Q: What does r2SCAN+SOC give for Nb3SeBr3Cl4 [P3m1]?
A: The hole-band spin splitting is 0.00 meV and the conduction-electron spin splitting is 0.00 meV.